monoclinic Cd3Al3Sb3S2O (space group Cm, no. 8) by PBEsol+D3(BJ) (remark: doubtful: it includes the strain energy of another functional's geometry) => alloy formation enthalpy from the R3m parent compounds CdAlSbS and CdAlSbO 5.160 meV per atom